First-principles data

Mg3In6Ga2 (I4/mmm, tetragonal) | r2SCAN meta-GGA | closest In–Ga contact distance 2.67 angstrom | closest Mg–In contact distance 2.96 angstrom